Simulation summary

Compound	Symmetry	System	Method	Result
AlCl6In	C2	-	r²SCAN+D3(BJ)	B0 20 GPa
BrCoLaNb2O7	P4/mmm	+1.5% biaxial strain in the (001) plane, other dimensions held	AM05	DOS near EF (about ±0.4 eV) 0.380 states/eV per atom; DOS spin polarization near EF -80.78 %; maximum atom-resolved spin moment 2.509 μ_B